Simulation summary

DFT-PBEsol predicts that NbWB (space group Cmcm) has a transverse sound velocity v$_{t}$ of the polycrystalline aggregate of 3.809 km s⁻¹ and an elastic-constant Debye temperature T$_{D}$ of 539.3 K.
PET-OMAD-S (machine-learned potential) predicts that ordered Si$_{0.5}$Ge$_{0.5}$ (space group P-3m1) has a transverse sound velocity v$_{t}$ of the polycrystalline aggregate of 3.442 km s⁻¹ and an elastic-constant Debye temperature T$_{D}$ of 410.6 K.
PET-OMat-S (machine-learned potential) predicts that Fe$_{6}$Co$_{3}$SiGe$_{2}$ (space group C2/m) has a transverse sound velocity v$_{t}$ of the polycrystalline aggregate of 2.406 km s⁻¹ and an elastic-constant Debye temperature T$_{D}$ of 356.4 K.
DFT-PBEsol gives BaSr$_{2}$O$_{3}$ (space group Cmcm) a transverse sound velocity v$_{t}$ of the polycrystalline aggregate of 2.653 km s⁻¹ and an elastic-constant Debye temperature T$_{D}$ of 338.7 K.
BEEF-vdW predicts that Ga2AlPAs2 (space group I-4m2) has a transverse sound velocity v$_{t}$ of the polycrystalline aggregate of 3.174 km s⁻¹ and an elastic-constant Debye temperature T$_{D}$ of 368.9 K.
DFT-PBEsol gives ZnCd$_{4}$In$_{2}$S$_{8}$ (space group I-4m2) a transverse sound velocity v$_{t}$ of the polycrystalline aggregate of 2.013 km s⁻¹ and an elastic-constant Debye temperature T$_{D}$ of 232.9 K.
PET-OMat-S (machine-learned potential) gives La$_{2}$Y$_{2}$GePTe$_{2}$ (space group P2/m) a transverse sound velocity v$_{t}$ of the polycrystalline aggregate of 2.467 km s⁻¹ and an elastic-constant Debye temperature T$_{D}$ of 264.6 K.
SG4 gives Zr3TiAg4In4 (space group P-43m) a transverse sound velocity v$_{t}$ of the polycrystalline aggregate of 2.237 km s⁻¹ and an elastic-constant Debye temperature T$_{D}$ of 268.1 K.